First-principles data

PdCo2Ge2 (space group P4/mbm), (101) surface, 8.8 Å film by optB88-vdW (remark: doubtful) => WF 4.6 eV
CoPSe (space group P2_1/c, monoclinic) by HISS => calculated band gap 1.4 eV
Zn7BeTe8 (space group Amm2, orthorhombic), Zn-site In (site 1 of 4), 1 in 14 by r2SCAN+D3(BJ)-ATM+SOC (remark: doubtful: it includes the strain energy of another functional's geometry) => substitution energy 1.5 eV
Ge3C (010) (space group Imm2, orthorhombic), 11.8 Å film by r2SCAN => avg. NN distance rNN 2.036 Å, extent of the slab's atomic coordinates along the surface normal 10.11 Å, minimum nearest-neighbour distance 1.492 Å